Computed values

With r2SCAN+rVV10 on r2SCAN geometries, we obtain for Sb interstitial in a-Si3N4 (in charge state -1, E_F = (E_VBM + E_CBM)/2, averaged over the most favourable site per cell) (remark: not checked against measurements; a learned potential made the glass; the guest binds to a flaw of the glass in some cells) a heat of solution relative to bulk Sb of 3.44 eV and an E_sol vs. isolated Sb atom of 0.65 eV.
Calculations on an H atom (neighbours Ga at 1.58 Å (which has 2 O); nearest O at 2.60 and 2.69 Å) at an O vacancy holding one H (charge 0; as H on metal; the missing O was bonded to 3 Ga; nearest metals Ga at 1.8 Å, Ga at 2.1 Å, Ga at 2.3 Å, Ga at 3.2 Å and Ga at 3.3 Å) in amorphous In-Ga oxide (In:Ga = 1:5) with r²SCAN (remark: a learned potential made the glass; it may ionize in a larger cell; this form is never the stable one in HSE06) yield a site-projected s spin magnetisation (PAW sphere) of 0.021 electrons.